At the DFT-PBEsol level, a film with its surfaces parallel to the (110) planes of CoFe (approx. thickness 10 Å, Mn instead of the outermost Co) shows a WF of 4.85 eV.
According to DFT-PBEsol, a Bi dopant on a Sn site (site 2 of 2) in a sheet of Sn3SiS8 (on 1 of 6 sublattice sites) has a WF of 6.30 eV.
According to DFT (LDA), the TiBeB (11-20) surface in P-6m2, no. 187 (film 8.2 angstroms in thickness) has a WF of 4.50 eV.
At the DFT-PBE level, the (11-20) surface of TaMoN2 in P63/mmc (4.4 Å film) shows a WF of 3.96 eV.